## clean Ru(0001) surface, reaction Ru(EtCp)2 → C14H17Ru* + H* (by C-H scission; Ru(EtCp)2 = bis(ethylcyclopentadienyl)ruthenium), 10 Pa gas pressure, 1.01 nm² cell
transition-state theory on rev-vdW-DF2//r2SCAN+rVV10 results
remark: this method missed its lab check on sticking probabilities; a higher saddle may lie on the way; crowded by its periodic images
decadic logarithm of the reverse reaction rate constant, k in s⁻¹, at 250 °C: 8.1
log10 of the reaction probability per impingement at T = 250 °C: 0.0

## clean W(110) surface, reaction Hf(NEtMe)4 → C12H31HfN4* + H* (by C-H scission; Hf(NEtMe)4 = tetrakis(ethylmethylamido)hafnium) at a full inhibitor layer of butanal (bound by butanal → C4H7O* + ½ H2; 4.0 per nm²), less one molecule per cell,, 10 Pa gas pressure, 1.48 nm² cell
transition-state theory on rev-vdW-DF2//r2SCAN+rVV10 results
remark: not checked against measurements; a product has no bond to the surface, and might desorb; with estimated vibrations
decadic logarithm of the reverse reaction rate constant, k in s⁻¹, at 250 °C: 7.5

## clean Mo(110) surface, reaction MoCl5 → MoCl4* + Cl* at a full inhibitor layer of CF3COOH (bound by CF3COOH → C2OF3* + O* + ½ H2; 3.9 per nm²), 10 Pa gas pressure, 1.54 nm² cell
transition-state theory on optB88-vdW//r2SCAN+rVV10 results
remark: not checked against measurements; a product has no bond to the surface, and might desorb; from a constrained structure, not a true saddle; the inhibitors move aside, over an unknown barrier; with estimated vibrations
decadic logarithm of the reverse reaction rate constant, k in s⁻¹, at 400 °C: 5.5

## amorphous SiO2 surface bearing 4.1 OH groups per nm², reaction C5H13O2Si* + H2 → C5H14O2Si + H* at a full inhibitor layer of trimethoxy(propyl)silane (bound by Si(nPr)(OMe)3 + H* → SiC5H13O2* + CH4O; 2.8 per nm²), 10 Pa gas pressure, 1.45 nm² cell
transition-state theory on rev-vdW-DF2//r2SCAN+rVV10 results
remark: r2SCAN+rVV10 missed its lab check on layers' densities and losses; one patch of a glass that a learned potential made; the slab has a lower form
decadic logarithm of the reverse reaction rate constant, k in s⁻¹, at 250 °C: 3.6
log10 of the reaction probability per impingement at T = 250 °C: -27.8

## pristine TiN(100), reaction Ru(dmbd)(CO)3 → Ru(dmbd)(CO)2* + CO* (Ru(dmbd)(CO)3 = tricarbonyl(2,3-dimethylbutadiene)ruthenium) at a full inhibitor layer of butanal (bound by butanal → C4H7O* + ½ H2; 5.6 per nm²), less one molecule per cell,, 10 Pa gas pressure, 1.78 nm² cell
transition-state theory on rev-vdW-DF2//r2SCAN+rVV10 results
remark: not checked against measurements; a higher saddle may lie on the way; a spectator ligand has slipped on or left its metal; a structure isn't fully relaxed; from a constrained structure, not a true saddle; with estimated vibrations
decadic logarithm of the reverse reaction rate constant, k in s⁻¹, at 250 °C: 10.8

## amorphous HfO2 surface bearing 6.7 OH groups per nm², reaction O-H* + MoCl5 → O-MoCl4* + HCl, 10 Pa gas pressure, 1.19 nm² cell
transition-state theory on ωB97M-V//r2SCAN+rVV10 results
remark: r2SCAN+rVV10 missed its lab check on sticking probabilities; one patch of a glass that a learned potential made; other bonds change too; the saddle may be that of another motion; with estimated vibrations
decadic logarithm of the reverse reaction rate constant, k in s⁻¹, at 250 °C: 11.1

## amorphous Al2O3 surface bearing 7.2 OH groups per nm², reaction acetone → acetone* (bound by its C and its O), 10 Pa gas pressure, 1.11 nm² cell
transition-state theory on ωB97M-V//r2SCAN+rVV10 results
remark: r2SCAN+rVV10 missed its lab check on sticking probabilities; a lower path may exist; one patch of a glass that a learned potential made; the slab has a lower form
decadic logarithm of the reverse reaction rate constant, k in s⁻¹, at 250 °C: 5.6